First-principles data

compound  theory  remark  effective metal work function [eV]
largely disordered Mg deposited on a-Al2O3, with 4.5 interfacial O atoms per nm²  r2SCAN meta-GGA  a learned potential made the glass; this method failed its lab check  2.942
FeIr deposited on a-HfO2  r2SCAN meta-GGA  a learned potential made the glass; this method failed a lab check: effective work function on HfO₂  4.531